AlTiSc₂C (P4/mmm) was studied in PBEsol, where its compression modulus equals 122 GPa.
Within r2SCAN, Co₂Y₂SiGe (Imma) is found to have an atomic volume of 17.8 Å³/atom.
B2 AlNi ([110]–[001] shear strain: +4.5%) was studied in LDA, where its DOS near EF (about ±0.2 eV) equals 0.396 states/eV per atom, its average Fermi velocity equals 7.294 10⁵ m/s, its elastic strain energy equals 10.10 meV atom⁻¹ and its shear stress τ equals 6.246 GPa.
Li₃SbSe₄ (I-42m) (cell parameters taken from Li₃SbS₄) was studied in HSE06, where its calculated energy band gap equals 2.36 eV.